Computed values

DFT (PBEsol) run on CdS (R3m, no. 160), substitutional P impurity at the S site (site 3 of 3), substituted fraction x = 1/12 (remark: doubtful: the moment doesn't fit the electron count, so bands are partly filled on this k-mesh) finished: calculated largest gap near EF = 0.768 eV, calculated E_LUMO − E_HOMO = 0.000 eV [experiment: undoped CdS (wurtzite, P63mc): band gap 2.41 eV (300 K)]
DFT (r2SCAN) run on Heusler HfPd2Sn (Fm-3m), (110) surface, 6.9 Å film finished: specific surface energy = 1.39 J/m^2
hybrid DFT (HSE06) run on Ti3B3N (Cmcm), (001) surface, 4.5 Å film finished: calculated E_gap = 0.00 eV
DFT (r2SCAN) run on Co2NiCu3 (P3m1, no. 156), substitutional Ga impurity at the Ni site (next to 6 Cu and 6 Ni), doped with 16.7% gallium finished: density of states within about 0.4 eV of the Fermi energy = 0.639 states/eV per atom, spin polarization P close to the Fermi level = -49.16 %, total magnetic moment per cell = 23.28 Bohr magnetons, largest single-site spin moment (m_max) = 1.868 Bohr magnetons